DFT results

amorphous InGaZnO4 (cooled at 270 K/ps), Ga atom (bonded to 4 O at 1.80 to 1.89 Å), defect-free, quenched sample 4 / LAK on r2SCAN geometries (remark: such values missed their lab check; a learned potential made the glass; the sign means little, as η is near 1) / quadrupole coupling C_Q of ⁷¹Ga: 12.3 MHz